Computed values

| compound | symmetry | case | method | remark | result |
|---|---|---|---|---|---|
| Ni4Zn3Al | I4/mmm | at 5 GPa | SevenNet-0 (machine-learned potential) | - | average volume per atom 11.7 Å3/atom |
| V3Co6Zn2Ga | Immm | - | DFT (PBEsol) | - | formation energy from the elements -0.23 eV per atom |
| ordered Mg$_{0.25}$Zn$_{0.75}$Te | P$\bar{4}$m2 | - | DFT (PBEsol) | without LO-TO splitting | highest-frequency Γ mode without LO–TO splitting 291 1/cm |
| ordered Ti$_2$In$_{0.5}$Al$_{0.5}$ | P$\bar{6}$m2 | - | WC | - | DOS within ~0.2 eV of E$_F$ 1.197 states/eV per atom |
| Sr2Rh | Fm-3m | - | WC+SOC | - | DOS within ~0.2 eV of E$_F$ 0.951 states/eV per atom; average electron speed at the Fermi level 3.314 10⁵ m/s |
| Hf$_2$NbSi | P4/mmm | - | rSCAN | - | average volume per atom 18.4 Å3/atom |
| AlNb$_2$B$_6$ | P6/mmm | on the lattice of MgNb2B6 | hybrid DFT (HSE06) | - | DOS within ~0.2 eV of E$_F$ 0.215 states/eV per atom |
| LuNi$_2$Si$_2$ | I4/mmm | - | DFT (PBEsol) | - | formation energy from the elements -0.89 eV per atom |
| Ca4SSe3 | P4/mmm | - | TM | - | formation energy from the elements -2.14 eV per atom |
| Ta$_2$Nb$_2$Co$_4$SiGe$_3$ | I$\bar{4}$2m | - | DFT (PBEsol) | doubtful | harmonic average of the effective mass of holes over crystal directions 1.155 m₀ |
| GaAl$_5$P$_5$As | Cm | - | TASK | - | harmonic average of the effective mass of holes over crystal directions 0.384 m₀ |
| K$_4$SiGeAs$_4$ | I222 | - | hybrid DFT (HSE06) | - | lattice parameter a 6.490 Å; cell length b 7.044 Å; length of lattice vector c 13.37 Å; crystallographic density D$_x$ 3.027 g/cm3; mean nearest-neighbour distance 2.806 Å |
| FePt$_2$Ni | P4/mmm | -0.75% uniaxial strain along [001] | DFT (LDA) | - | theoretical electronic band gap 0.00 eV |
| hafnium(IV) chloride | I4$_1$/amd | - | DFT (r2SCAN) | - | maximum zone-centre vibrational frequency of the computational cell 357.5 1/cm |
| MgSc$_3$Ru$_2$ | P4/mmm | - | DFT (r2SCAN) | - | formation energy from the elements -0.51 eV per atom |
| Y$_2$SiMoO$_8$ | I$\bar{4}$ | +1.2% biaxial strain in the (001) plane | r2SCAN+D3(BJ)-ATM | - | lowest Γ-point phonon frequency excluding acoustic modes (imaginary reported as negative) 102.1 1/cm; average high-frequency dielectric constant 4.306; directionally averaged long-wavelength refractive index 2.075; double refraction (n$_e$ − n$_o$) -0.089 |